Calculated properties

When Ti2VIr2CuGa2 in P-4m2 is calculated with r²SCAN, the electronic density of states near the Fermi level (within about 0.2 eV) is 0.215 states/eV per atom, the electron spin polarization in an energy window around E_F is 31.47 % and the highest spin magnetic moment among all atomic sites is 2.126 Bohr magnetons.
When hexagonal TiSTe in P6₃mc is calculated with rVV10, the electronic density of states near the Fermi level (within about 0.2 eV) is 0.534 states/eV per atom, the isotropic shear modulus μ (Hill approximation) is 18.36 GPa, the isotropic Young's modulus in the Voigt–Reuss–Hill (VRH) scheme is 46.67 GPa, the elastic stiffness constant C11 is 90.71 GPa, the elastic stiffness constant C12 is 26.15 GPa and the elastic stiffness constant C13 is 12.66 GPa.
We ran HSE12s+SOC on cubic PtSi₂ in Fm3̄m and found that its electronic density of states near the Fermi level (within about 0.2 eV) is 0.190 states/eV per atom.
We ran r2SCAN+D3(BJ) on tetragonal ordered Mg₀.₅Hg₁.₅La in P4/mmm and found that its electronic density of states near the Fermi level (within about 0.2 eV) is 0.707 states/eV per atom.
When cubic VNi in Pm3̄m is calculated with HSEsol, the electronic density of states near the Fermi level (within about 0.2 eV) is 0.394 states/eV per atom, the electron spin polarization in an energy window around E_F is 88.41 % and the highest spin magnetic moment among all atomic sites is 1.796 Bohr magnetons.
When monoclinic PdGeTe₄ in P2/m is calculated with optPBE-vdW, the electronic density of states near the Fermi level (within about 0.2 eV) is 0.550 states/eV per atom.
We ran PBEsol+SOC on tetragonal Pt₂FeMn in I4̄m2 and found that its electronic density of states near the Fermi level (within about 0.2 eV) is 0.723 states/eV per atom, its highest spin magnetic moment among all atomic sites is 3.491 Bohr magnetons and its largest single-atom μ_orb (magnitude) is 0.077 Bohr magnetons.
When SrAgPdGe2 in I-4m2 is calculated with BLYP, the electronic density of states near the Fermi level (within about 0.2 eV) is 0.502 states/eV per atom.
We ran LDA (VWN) on cubic IrCr₂ in Fd3̄m and found that its electronic density of states near the Fermi level (within about 0.2 eV) is 0.738 states/eV per atom.
We ran OFR2 on orthorhombic Pt₃Mo in Pmmn and found that its electronic density of states near the Fermi level (within about 0.2 eV) is 0.694 states/eV per atom.
When cubic InPdRuMg in F4̄3m (-1.6% biaxial strain in the (111) plane) is calculated with r2SCAN-L, the electronic density of states near the Fermi level (within about 0.2 eV) is 0.423 states/eV per atom, the mean magnitude of the group velocity on the Fermi surface is 5.527 10⁵ m/s, the strain energy per atom is 7.456 meV per atom and the mean in-plane normal stress in the tension-positive convention is -4.671 GPa.
We ran LDA on hexagonal SnInCu₆ in P6̄m2 and found that its electronic density of states near the Fermi level (within about 0.2 eV) is 0.289 states/eV per atom.
We ran LAK on orthorhombic Co₂MoTi in Cmmm and found that its electronic density of states near the Fermi level (within about 0.2 eV) is 1.013 states/eV per atom and its mean magnitude of the group velocity on the Fermi surface is 3.422 10⁵ m/s.
When orthorhombic Al₂Ni in Immm is calculated with r2SCAN-L, the electronic density of states near the Fermi level (within about 0.2 eV) is 0.275 states/eV per atom and the mean magnitude of the group velocity on the Fermi surface is 7.340 10⁵ m/s.
When monoclinic Ga₂AuPt₃Mg₄ in C2 is calculated with r²SCAN, the electronic density of states near the Fermi level (within about 0.2 eV) is 0.304 states/eV per atom.
We ran r²SCAN on orthorhombic AlNb₂ in Fmmm and found that its electronic density of states near the Fermi level (within about 0.2 eV) is 0.728 states/eV per atom, its mean magnitude of the group velocity on the Fermi surface is 4.517 10⁵ m/s, its Drude ħω_p (rms average over x, y and z) is 5.593 eV and its product of resistivity and electron mean free path, averaged over directions is 9.265 10⁻¹⁶ Ω m².
We ran LDA on Sc3Ir2Ag in Cmmm and found that its electronic density of states near the Fermi level (within about 0.2 eV) is 0.536 states/eV per atom.
We ran GGA-PBEsol on monoclinic ordered Y₂P₀.₅As₀.₅Bi in P2/m (on the lattice of Sc4PAsBi2) and found that its electronic density of states near the Fermi level (within about 0.2 eV) is 0.245 states/eV per atom.
We ran GGA-PBEsol on rhombohedral Nb₄V in R3̄m (on the lattice of VMo4) and found that its electronic density of states near the Fermi level (within about 0.2 eV) is 1.434 states/eV per atom, its Drude ħω_p (rms average over x, y and z) is 8.077 eV, its in-plane Drude plasma frequency is 7.995 eV, its unscreened plasma frequency along c is 8.239 eV, its product of resistivity and electron mean free path, averaged over directions is 4.273 10⁻¹⁶ Ω m² and its in-plane ρλ product is 4.327 10⁻¹⁶ Ω m².
When trigonal TiWNbC₃ in P3m1 (on the lattice of NbWSiC3) is calculated with r2SCAN+rVV10, the electronic density of states near the Fermi level (within about 0.2 eV) is 0.386 states/eV per atom.
We ran AM05 on SrRuRhP2 in I-4m2 and found that its electronic density of states near the Fermi level (within about 0.2 eV) is 0.359 states/eV per atom.
We ran LAK on trigonal PbAlP in P3m1 and found that its electronic density of states near the Fermi level (within about 0.2 eV) is 0.431 states/eV per atom.
When B2 MnNi in Pm3̄m is calculated with rSCAN, the electronic density of states near the Fermi level (within about 0.2 eV) is 0.560 states/eV per atom, the mean magnitude of the group velocity on the Fermi surface is 4.075 10⁵ m/s, the electron spin polarization in an energy window around E_F is -42.67 % and the highest spin magnetic moment among all atomic sites is 3.849 Bohr magnetons.
When GeSi7C2 in R3m (-1% biaxial strain in the (0001) plane) is calculated with HSE03, the electronic density of states near the Fermi level (within about 0.2 eV) is 0.068 states/eV per atom, the strain energy per atom is 2.305 meV per atom and the mean in-plane normal stress in the tension-positive convention is -2.285 GPa.
When hexagonal Hf₄C₂AsTe in P6̄m2 is calculated with r2SCAN+D3(BJ), the electronic density of states near the Fermi level (within about 0.2 eV) is 0.276 states/eV per atom.
We ran LDA on rhombohedral RhNaBr₆ in R3̄ and found that its electronic density of states near the Fermi level (within about 0.2 eV) is 0.934 states/eV per atom.
We ran r²SCAN on tetragonal W₃Ta₂Zr in P4/mmm and found that its electronic density of states near the Fermi level (within about 0.2 eV) is 0.964 states/eV per atom, its Drude ħω_p (rms average over x, y and z) is 6.785 eV, its in-plane Drude plasma frequency is 7.582 eV, its unscreened plasma frequency along c is 4.810 eV, its product of resistivity and electron mean free path, averaged over directions is 6.369 10⁻¹⁶ Ω m² and its in-plane ρλ product is 5.112 10⁻¹⁶ Ω m².
We ran WC on cubic CuIr₇ in Fm3̄m (on the lattice of Pt7Cu) (remark: doubtful) and found that its electronic density of states near the Fermi level (within about 0.2 eV) is 1.465 states/eV per atom.
We ran HISS on tetragonal NiAu₅ in P4/mmm and found that its electronic density of states near the Fermi level (within about 0.2 eV) is 0.244 states/eV per atom, its isotropic shear modulus μ (Hill approximation) is 35.76 GPa, its isotropic Young's modulus in the Voigt–Reuss–Hill (VRH) scheme is 99.65 GPa, its elastic stiffness constant C11 is 199.0 GPa, its elastic stiffness constant C12 is 118.7 GPa and its elastic stiffness constant C13 is 146.4 GPa.
When tetragonal SnCu₂Au₂Sb in I4mm (+1% biaxial strain in the (001) plane) is calculated with r2SCAN-L, the electronic density of states near the Fermi level (within about 0.2 eV) is 0.295 states/eV per atom.
We ran HSE on Cd2YSi2 in I4/mmm and found that its electronic density of states near the Fermi level (within about 0.2 eV) is 0.231 states/eV per atom.
We ran r²SCAN on hexagonal Zn₃Rh₂La in P6/mmm and found that its electronic density of states near the Fermi level (within about 0.2 eV) is 0.460 states/eV per atom, its Drude ħω_p (rms average over x, y and z) is 4.646 eV, its in-plane Drude plasma frequency is 4.080 eV, its unscreened plasma frequency along c is 5.609 eV, its product of resistivity and electron mean free path, averaged over directions is 12.63 10⁻¹⁶ Ω m² and its in-plane ρλ product is 15.99 10⁻¹⁶ Ω m².